Calculated properties

magnesium aluminium oxide spinel, substitutional Ru impurity at the Al site (Ru_Al) by r²SCAN (remark: the spin is unsure) → Ru local moment for q = 0 (PAW sphere) 0.88 Bohr magnetons